Computed values

With r2SCAN+rVV10, we obtain for Sc2Ge2Se5 (space group P-3m1) a m_e* of 0.28 m₀.